DFT results

crystal & symmetry & system & functional & remark & result \\
\hline
ZnCuAg2 & C2/m, No. 12 & - & PBEsol & - & wavenumber of the lowest-lying optical phonon at the Brillouin zone centre (negative if imaginary) 92.06 cm^-1 \\
AlInTi2 & I-4m2, No. 119 & - & MACE-MPA-0 (machine-learned potential) & - & wavenumber of the lowest-lying optical phonon at the Brillouin zone centre (negative if imaginary) 113.0 cm^-1 \\
Al5PAsSb3 & R3m, No. 160 & - & PET-OMat-S (machine-learned potential) & - & wavenumber of the lowest-lying optical phonon at the Brillouin zone centre (negative if imaginary) 39.99 cm^-1 \\
GaPt8 & I4/mmm, No. 139 & - & GFN1-xTB (tight binding) & - & wavenumber of the lowest-lying optical phonon at the Brillouin zone centre (negative if imaginary) 57.34 cm^-1 \\
Sn3Si2C3 & Fmm2, No. 42 & - & HSE06 & - & wavenumber of the lowest-lying optical phonon at the Brillouin zone centre (negative if imaginary) -127.9 cm^-1 \\
SnPtPd2 & P4/mmm, No. 123 & -3% biaxial strain in the (001) plane & rVV10 & - & wavenumber of the lowest-lying optical phonon at the Brillouin zone centre (negative if imaginary) 82.37 cm^-1 \\
W2TaCN2 & C2, No. 5 & at 5 GPa & PET-OMat-S (machine-learned potential) & - & wavenumber of the lowest-lying optical phonon at the Brillouin zone centre (negative if imaginary) 199.7 cm^-1 \\
LaGe2 & I41/amd, No. 141 & on the lattice of LaSi2 & PET-MAD-S 1.6 (machine-learned potential) & - & wavenumber of the lowest-lying optical phonon at the Brillouin zone centre (negative if imaginary) 26.27 cm^-1 \\
Al2Ca2Se5 & P-3m1, No. 164 & +0.5% biaxial strain in the (0001) plane & r2SCAN+D3(BJ) & - & wavenumber of the lowest-lying optical phonon at the Brillouin zone centre (negative if imaginary) 38.89 cm^-1 \\
InGa2PBi2 & I-4m2, No. 119 & - & r2SCAN & metallic, and in good metals electrons carry most of the heat; the lattice part leaves out scattering by electrons, so may be too high & wavenumber of the lowest-lying optical phonon at the Brillouin zone centre (negative if imaginary) 24.34 cm^-1; κL (⊥ c, 300 K) 3.563 W/(m·K) \\
Cu8Co & I4/mmm, No. 139 & - & PBEsol & - & wavenumber of the lowest-lying optical phonon at the Brillouin zone centre (negative if imaginary) 153.7 cm^-1 \\
CdLiCsO2 & P3m1, No. 156 & - & MACE-MPA-0 (machine-learned potential) & - & wavenumber of the lowest-lying optical phonon at the Brillouin zone centre (negative if imaginary) 55.87 cm^-1 \\
tetragonal InAgSe2 & - & -1.5% uniaxial strain along [110] & r2SCAN & - & wavenumber of the lowest-lying optical phonon at the Brillouin zone centre (negative if imaginary) 23.50 cm^-1 \\
In2NiAgAu2 & P-4m2, No. 115 & - & PBEsol & - & wavenumber of the lowest-lying optical phonon at the Brillouin zone centre (negative if imaginary) 56.03 cm^-1 \\
Al4Se3S3 & Cm, No. 8 & +1% uniaxial strain along [001] & r2SCAN+D3(BJ) & - & wavenumber of the lowest-lying optical phonon at the Brillouin zone centre (negative if imaginary) 55.34 cm^-1 \\
ZnAg2Br4 & I-4, No. 82 & - & LDA & - & wavenumber of the lowest-lying optical phonon at the Brillouin zone centre (negative if imaginary) 24.95 cm^-1 \\